[CCSD(T)//ωB97X-D3(BJ)] reaction BrF2(g) + e⁻ → BrF⁻(g) + F(g) (remark: not checked against measurements): thermochemical threshold at 0 K = -1.04 eV
[r2SCAN on r2SCAN+rVV10 geometries] clean amorphous HfO2 surface, surface Hf atom (bonded to 6 O; 2.1 Å below the surface's top heavy atom) (remark: one small patch, and a learned potential made the glass): ground-state Bader charge of Hf = 2.58 e, Bader charge on core-ionised Hf, counting the hole's positive charge = 2.69 e
[r2SCAN+rVV10] wurtzite GaN with Mg on 16.7% of the cation sites and Nb on 8.33% of the cation sites, stress-free, one quasi-random Ga36Mg8Nb4N48 cell (remark: not checked against measurements): open-circuit longitudinal sound velocity along the c axis = 7.63 km s⁻¹
[CCSD(T)//ωB97X-D3(BJ)] reaction RhCl(NH2)(g) + e⁻ → Rh(NH2)⁻(g) + Cl(g) (remark: not checked against measurements; a ground state's spin is unsure): thermochemical threshold at 0 K = 2.57 eV
[transition-state theory on rev-vdW-DF2//r2SCAN+rVV10] bare W(110), reaction Hf(NMe2)4 → C8H23HfN4* + H* (by C-H scission; Hf(NMe2)4 = tetrakis(dimethylamido)hafnium) at a full inhibitor layer of 1,2,4-triazole (bound by triazole → C2H3N3*; 2.7 per nm²), 1.48 nm² cell, gas at 10 Pa (remark: not checked against measurements; assumes that the H is carried off; with estimated vibrations): common logarithm of the net per-site reaction rate in s⁻¹ at 150 °C, competition from other reactions ignored = 4.1, common logarithm of the net per-site reaction rate in s⁻¹ at 250 °C, competition from other reactions ignored = 2.7, common logarithm of the net per-site reaction rate in s⁻¹ at 350 °C, competition from other reactions ignored = 1.2
[r2SCAN+rVV10] polar orthorhombic Hf0.5Zr0.5O2 whose cation sites are 6.25% La and 3.12% Ce, with 1.56% of the O sites vacant to compensate, unstressed, disorder represented by a single Zr15Hf14La2CeO63 quasirandom cell: ECN of La = 6.7, average bond distance of La to its bonded neighbors = 2.397 Å, ECN of Hf = 6.6, average bond distance of Hf to its bonded neighbors = 2.130 Å, ECN of Zr = 6.6, average bond distance of Zr to its bonded neighbors = 2.146 Å
[r2SCAN+rVV10] GaN (000-1) surface, 2×2, Ga adatoms, otherwise adsorbate-free, reaction Ga(CH3)3(g) → Ga(CH3)2* + CH3* (dissociative adsorption; Ga(CH3)2 goes to the N rest atom and CH3 to the Ga adatom) at an adatom and the nearest rest atom (bare Ga and bare N), 1.05 nm² slab cell: ZPE contribution to the surface reaction barrier E_a, referenced to the adsorbed reactant = 0.00 eV, zero-point vibrational contribution to the energy of the activated complex, relative to the separated reactants = -0.01 eV, zero-point vibrational energy (ZPVE) correction to the adsorption energy of the reactant before it reacts = 0.00 eV, zero-point vibrational energy (ZPVE) correction to the reaction energy of the product relative to the separated reactants = 0.02 eV
[transition-state theory on optB88-vdW//r2SCAN+rVV10] bare Ru(0001), reaction CH3O3S* + H2 → MeSO3H + H* at a full inhibitor layer of methanesulfonic acid (bound by MeSO3H → CH3SO3* + ½ H2; 5.7 per nm²), 1.57 nm² cell, gas at 10 Pa (remark: r2SCAN+rVV10 missed its lab check on layers' densities and losses; a higher saddle may lie on the way; the loss may only thin the layer; the reference surface relaxed to a lower form): common logarithm of the net per-site reaction rate in s⁻¹ at 150 °C, competition from other reactions ignored = -13.8, common logarithm of the net per-site reaction rate in s⁻¹ at 250 °C, competition from other reactions ignored = -9.4, common logarithm of the net per-site reaction rate in s⁻¹ at 350 °C, competition from other reactions ignored = -6.5, common logarithm of the net per-site reaction rate in s⁻¹ at 450 °C, competition from other reactions ignored = -4.4
[HSE06 on r2SCAN geometries] amorphous indium gallium zinc oxide with an atomic ratio of In:Ga:Zn = 2:2:1, In atom (with a share of the trapped electrons; neighbours O at 2.14, 2.17 and 2.20 Å; nearest metal Ga at 2.71 Å; 5.78 Å from the defect) at interstitial H (charge -1; as a hydroxyl; nearest metals Zn at 2.5 Å, In at 2.7 Å, Zn at 2.7 Å, In at 3.0 Å and Ga at 3.1 Å) (remark: such values missed their lab check, which had only other elements; a learned potential made the glass; metals trap two of the electrons, and in HSE06 such forms are almost never as stable as charge +1): C_Q(¹¹⁵In) = -352 MHz, EFG asymmetry parameter η = 0.29
[r2SCAN ΔSCF on r2SCAN+rVV10 geometries] a-SiO2 with OH coverage of 4.1 nm⁻², Si atom (in C3H7ClSi; bonded to C and Cl, and to 2 O of the surface) of the adsorbed product of the step O-H* + O-Si(nPr)Cl2* → (O)2Si(nPr)Cl* + HCl (earlier: Si(nPr)Cl3 binds at O-H and loses Cl as HCl), adsorbate coverage of 0.69 per nm² (remark: not checked against measurements; one small patch, and a learned potential made the glass; the surface is metastable, as it has a lower form; the product may have lower forms): core-level Si 2p3/2 binding-energy shift (relative to Si bonded to C and 3 Cl in gaseous Si(nPr)Cl3) = -0.40 eV, initial-state part of the Si 2p3/2 shift (relative to Si bonded to C and 3 Cl in gaseous Si(nPr)Cl3) = -0.09 eV, final-state (screening) part of the Si 2p3/2 shift (relative to Si bonded to C and 3 Cl in gaseous Si(nPr)Cl3) = -0.31 eV
[r2SCAN] amorphous In-Ga oxide (In:Ga = 1:1), O atom (neighbours Ga at 1.81 Å (which has 3 O), Ga at 1.96 Å (5 O), In at 2.19 Å (5 O); 3.11 Å from the defect) at an O vacancy (charge +1; the missing O was bonded to 1 In and 2 Ga; nearest metals Ga at 1.8 Å, Ga at 1.9 Å, In at 2.3 Å, In at 3.5 Å and Ga at 3.6 Å) (remark: a learned potential made the glass; this form is never the stable one in HSE06): N_s↑ − N_s↓ in the atom's PAW sphere = 0.004 electrons, p-orbital spin population in the atom's PAW sphere = 0.047 electrons
[HSE06] anatase TiO2 (I41/amd), Ge on Ti's site: nearest-neighbour Ge–O distance, charge state +2 = 1.79 Å, distance of the Ge atom from the lattice site, charge +2 = 0.26 Å, nearest-neighbour Ge–O distance, charge state 0 = 1.89 Å, distance of the Ge atom from the lattice site, charge 0 = 0.01 Å